Task: estimate the DFT (PBE) result for a (112̄0)-oriented surface of ordered Ga₀.₆Al₀.₄P (space group R3m) (7.8 Å thick film).
Answer: calculated band gap 1.35 eV

Task: estimate the DFT (PBEsol) result for a (111)-oriented surface of Cu3Au-type ZnPt₃ (8.9 Å thick film).
Answer: calculated band gap 0.00 eV

Task: estimate the PBE+D3 result for Si2GeO6 (space group C2) (remark: doubtful: it includes the strain energy of another functional's geometry).
Answer: energy of mixing from SiO2 and GeO2 in the P3221 structure 10.75 meV/atom

Q: What does DFT (PBE) give for a Ti_Zr center in ZrCl₃ (space group P6₃/mcm) (1 out of 6) (remark: doubtful: it includes the strain energy of another functional's geometry)?
A: The substitution energy is 0.37 eV.

Q: What does DFT (PBE) give for MnTe (space group P3̄m1) (at a (0001) biaxial strain of -3%)?
A: The lattice constant a is 3.964 Å and the lattice constant c is 6.631 Å.

Q: What does DFT (PBE) give for a (0001)-oriented surface of lonsdaleite Si (film thickness: 12.6 Å, termination: H)?
A: The ionization energy is 4.58 eV.

Q: What does PBE+D2 give for the (001) surface of B20 CoSi (space group P213) (4.4 Å film) (remark: doubtful: it includes the strain energy of another functional's geometry)?
A: The surface energy is 2.52 J/m².

Q: What does DFT (PBEsol) give for IrRu (space group P4/mmm)?
A: The lattice constant a is 2.680 Å, the lattice constant c is 3.802 Å, the density is 17.83 g/cm³, the mean distance to the nearest neighbour is 2.680 Å and the shortest distance between two atoms is 2.680 Å.

Task: estimate the PET-OMat-S (machine-learned potential) result for In₃TeSeS (space group P3m1).
Answer: volume 27.3 Å³ per atom

Task: estimate the DFT (r2SCAN) result for the (11-20) surface of Cd2HgZn2S5 (space group R3m) (8.0 Å film).
Answer: mean distance to the nearest neighbour 2.385 Å, distance between the film's outermost nuclei 6.819 Å and shortest distance between two atoms 2.253 Å

Task: estimate the DFT (PBE) result for a neutral Hf interstitial in monoclinic HfO2 (space group P21/c) (24-atom cell, Hf-rich) (remark: doubtful).
Answer: formation energy 5.71 eV

Task: estimate the DFT (PBE) result for MnTe2 (space group Fd-3m).
Answer: magnetic moment 0.99 μB per atom

Q: What does r2SCAN+D3(BJ) give for the (001) surface of LaSbO4 (space group Pbcn) (7.7 Å film)?
A: The calculated band gap is 2.84 eV.

Task: estimate the DFT (LDA) result for a neutral In_Al center (site 2 of 2) in ordered In₀.₁₂₅Ga₀.₂₅Al₀.₆₂₅N (space group P4̄2m) (32-atom cell, chemical potentials of the pure elements) (remark: doubtful: it includes the strain energy of another functional's geometry).
Answer: formation energy 3.30 eV

Task: estimate the hybrid DFT (HSE06) result for ordered In₀.₅Al₀.₅ScO₃ (space group Cm).
Answer: calculated band gap 4.80 eV

Task: estimate the DFT (PBEsol) result for TiSiGe (space group Fdd2).
Answer: density of states within about 0.4 eV of the Fermi level 0.354 states/eV per atom